First-principles data

Q: What does r²SCAN+SOC give for Ca8Zn3Ag (space group P422)?
A: The density of states within about 0.4 eV of the Fermi level is 0.778 states/eV per atom.

Q: What does TPSS give for HfW4VN6 (space group P3m1) (on the lattice of HfTi4VN6)?
A: The density of states within about 0.4 eV of the Fermi level is 0.510 states/eV per atom.